First-principles data

tetragonal Ga5InHg2Ac2 (space group P-4m2, No. 115)
functional: DFT-PBEsol
net magnetic moment μ: 0.00 Bohr magnetons per atom

tetragonal Sr2As (space group I4/mmm, No. 139)
functional: DFT-r2SCAN
V/N: 32.9 Å³/atom